Computed values

1. Y₄IrGa₃ (No. 25): r²SCAN 4p orbital population per Ga atom (occupied states) 2.4, centre of gravity of the occupied Ga 4p states with respect to the Fermi energy -2.01 eV
2. Sc2Rh5AlB2 (P4/mbm): r²SCAN 3d orbital population per Sc atom (occupied states) 1.7, centre of gravity of the occupied Sc 3d states with respect to the Fermi energy -2.82 eV, 4d orbital population per Rh atom (occupied states) 8.3, centre of gravity of the occupied Rh 4d states with respect to the Fermi energy -3.25 eV, 3p orbital population per Al atom (occupied states) 2.2, centre of gravity of the occupied Al 3p states with respect to the Fermi energy -3.51 eV
3. K₂(HCO₃)F·H₂O (No. 11): r²SCAN 2p orbital population per O atom (occupied states) 4.9, normalized first moment of the occupied O 2p projected density of states about the VBM -2.88 eV, 2p orbital population per F atom (occupied states) 5.8, normalized first moment of the occupied F 2p projected density of states about the VBM -2.08 eV
4. Mg₆CuZn (No. 139): r²SCAN 3d orbital population per Cu atom (occupied states) 9.9, centre of gravity of the occupied Cu 3d states with respect to the Fermi energy -3.28 eV, 3d orbital population per Zn atom (occupied states) 10, centre of gravity of the occupied Zn 3d states with respect to the Fermi energy -7.78 eV
5. NbIr8 (I4/mmm): r²SCAN 4d orbital population per Nb atom (occupied states) 4.1, centre of gravity of the occupied Nb 4d states with respect to the Fermi energy -3.53 eV, 5d orbital population per Ir atom (occupied states) 7.8, centre of gravity of the occupied Ir 5d states with respect to the Fermi energy -3.62 eV
6. TiMnSn (No. 194): r²SCAN 3d orbital population per Ti atom (occupied states) 3.0, centre of gravity of the occupied Ti 3d states with respect to the Fermi energy -1.69 eV, 3d orbital population per Mn atom (occupied states) 5.7, centre of gravity of the occupied Mn 3d states with respect to the Fermi energy -3.20 eV, 5s orbital population per Sn atom (occupied states) 1.4, centre of gravity of the occupied Sn 5s states with respect to the Fermi energy -8.53 eV
7. Ag4Zn2Ga5 (C2/m): r²SCAN 4p orbital population per Ga atom (occupied states) 2.3, centre of gravity of the occupied Ga 4p states with respect to the Fermi energy -4.07 eV
8. Rb₅KTe₃ (No. 15): r²SCAN+rVV10 5p orbital population per Te atom (occupied states) 5.4, normalized first moment of the occupied Te 5p projected density of states about the VBM -0.26 eV
9. Li3CeBi2 (P-3m1): r²SCAN 5d orbital population per Ce atom (occupied states) 1.9, 4f orbital population per Ce atom (occupied states) 1.2, normalized first moment of the occupied Ce 4f projected density of states about the VBM -0.21 eV, 6s orbital population per Bi atom (occupied states) 1.7, normalized first moment of the occupied Bi 6s projected density of states about the VBM -10.38 eV, 6p orbital population per Bi atom (occupied states) 4.3
10. LaMgAgZn (No. 216): r²SCAN 3d orbital population per Zn atom (occupied states) 10, centre of gravity of the occupied Zn 3d states with respect to the Fermi energy -7.18 eV
11. Y3RhPt2Zn3 (P-62m): r²SCAN 4d orbital population per Y atom (occupied states) 2.2, centre of gravity of the occupied Y 4d states with respect to the Fermi energy -2.83 eV, 4d orbital population per Rh atom (occupied states) 8.7, centre of gravity of the occupied Rh 4d states with respect to the Fermi energy -2.37 eV, 5d orbital population per Pt atom (occupied states) 9.1, centre of gravity of the occupied Pt 5d states with respect to the Fermi energy -3.65 eV
12. BaSc2O(BO3)2 (R32): r²SCAN 5p orbital population per Ba atom (occupied states) 5.9, normalized first moment of the occupied Ba 5p projected density of states about the VBM -10.49 eV, 3d orbital population per Sc atom (occupied states) 1.2, normalized first moment of the occupied Sc 3d projected density of states about the VBM -2.11 eV, 2p orbital population per B atom (occupied states) 1.0, normalized first moment of the occupied B 2p projected density of states about the VBM -4.05 eV